{"formula": "Cl substituting for Co at the Σ9 (221)[1-10] symmetric tilt grain boundary in fluorite CoSi2", "case": "replacing Co at the most compressed boundary site, coverage of one solute atom per 1.27 nm²", "xc": "r²SCAN", "remark": "not checked against measurements", "segregation energy from a substitutional site in bulk CoSi2 (negative if bound) [eV]": 0.46}